DFT results

Within r2SCAN+rVV10, rhombohedral SrZr4Se8 (R-3m) is found to have an optical reflectivity R at 450 nm of 24 %, an optical reflectivity R at 550 nm of 38 %, an optical reflectivity R at 633 nm of 30 % and an optical reflectivity R at 650 nm of 30 %.